Computed values

Compound; Space group; Functional; Remark; Result
Pt2Ni2AgIrAl6; I4mm; HISS+SOC; -; volume 13 Å³/atom
tetragonal NaBGeO₄; I4̄; HLE17; doubtful; hole mass (harmonic mean over directions) 3.463 m_e
orthorhombic Ba₂Au₄AlGaGe₂; C222; r2SCAN meta-GGA; -; "density 9.364 g/cm³; mean distance to the nearest neighbour 2.796 Å; lattice constant a 6.491 Å; lattice constant b 10.99 Å; lattice constant c 6.485 Å; mean distance from Ga to its 4 nearest neighbours 2.656 Å"
tetragonal MnAlSn; I4mm; BEEF-vdW; without LO-TO splitting; highest zone-center phonon 355 cm-1